First-principles data

Formula  Space group  System  Method  Remark  Vacuum work function [eV]
MgIn6Sn2  P-3m1  (10-10) surface, 9.0 Å film  HSE06 hybrid DFT  -  4.0
Ag5BaZn2  Immm  (100)-oriented surface, thickness t = 10.4 Å  HSE06 hybrid DFT  -  3.3
Sr2MgZn  R3m  (11-20) surface, 9.5 Å film  WC  -  1.8
Pd7Ag2  P-31m  (11-20) surface, 9.6 Å film  r2SCAN meta-GGA  -  4.8
RuV4W  Cmmm  (100)-oriented surface, thickness t = 10.5 Å  r2SCAN meta-GGA  -  4.7
AsPtSr  -  (11-20) film, around 11 Å in thickness, indices relative to the ordered structure's axes, outermost Sr exchanged for Ca  HISS+SOC  -  4.3
In5N2P2Sb  I-4m2  (100)-oriented surface, thickness t = 7.8 Å  r2SCAN meta-GGA  -  4.1
CrIr2Pd  R-3m  (11-20)-oriented surface, thickness t = 5.4 Å  r2SCAN meta-GGA  -  5.0
InSn2  -  (001) film, thickness ~7 Å, Sb replacing the outermost Sn atoms  sX-LDA  doubtful  4.8
Mo2Ti2V  -  (0001) film, around 14 Å in thickness, indices relative to the ordered structure's axes, outermost Ti exchanged for Hf  HSE06 hybrid DFT  -  3.0
MgRuO4  P21/c  (001) surface, 10.0 Å film  DFT-LDA  -  5.7
La5ScZn4  -  (110) film, thickness ~8 Å, Hg replacing the outermost Zn atoms  HSE06 hybrid DFT  -  3.3
NbPt  -  (100) film, thickness ~9 Å, Ti replacing the outermost Nb atoms  r2SCAN meta-GGA  -  4.3
GeSc3Te2  Fddd  (001)-oriented surface, thickness t = 18.0 Å  r2SCAN meta-GGA  -  3.7
Ge3HfPd3Sc2  Amm2  (010)-oriented surface, thickness t = 11.6 Å  HSE06 hybrid DFT  -  3.6
Ir5Nb4V  P4/mmm  (110)-oriented surface, thickness t = 8.0 Å  r2SCAN meta-GGA  -  4.5
BaPdSi3  I4mm  (100)-oriented surface, thickness t = 6.6 Å  DFT-LDA  -  3.8
Ba5GaZn4  P4/mmm  (110)-oriented surface, thickness t = 11.3 Å  DFT-LDA  -  1.3
Y2RhSn  P21/m  (100) surface, 5.8 Å film  HSE06 hybrid DFT  -  3.9
Y3PtIn3Sn2  P-62m  (10-10) surface, 13.0 Å film  DFT (PBEsol)  -  3.5
half-Heusler HfPtPb  F-43m  (110) surface, 9.1 Å film  vdW-DF-C09  -  4.0
SiTi  Cmmm  (010)-oriented surface, thickness t = 6.2 Å  DFT (PBEsol)  -  3.6
NNiSiY  -  (100) film, with a thickness of about 7 Å, orientation given in the ordered crystal's own axes  r2SCAN meta-GGA  -  3.6
Pd2SnY  P63/mmc  (10-10)-oriented surface, thickness t = 11.8 Å  HSE06 hybrid DFT  -  3.5
AuBa6Pt2  P-31m  (10-10)-oriented surface, thickness t = 20.5 Å  HSE06 hybrid DFT  -  2.3
CoCrAs2  Pmn21  (100) surface, 5.2 Å film  r²SCAN+rVV10  -  4.6
NbNiRh  Amm2  (100)-oriented surface, thickness t = 17.3 Å  r²SCAN+rVV10  -  4.5
Mo3Al8  C2/m  (100) surface, 13.5 Å film  r2SCAN meta-GGA  -  4.1
AlLaMgPd2  P4/nmm  (100)-oriented surface, thickness t = 8.5 Å  HSE06 hybrid DFT  -  3.6
Rh2InSn  -  (100) film, about 9 Å thick ({110} on the underlying cubic axes)  vdW-DF2  -  4.5
NSc2Sn2Ti2  I4/mmm  (001)-oriented surface, thickness t = 14.7 Å  DFT (PBEsol)  -  3.6
AgBiNi3Sn2  Cm  (010)-oriented surface, thickness t = 4.2 Å  HSE06 hybrid DFT  -  4.5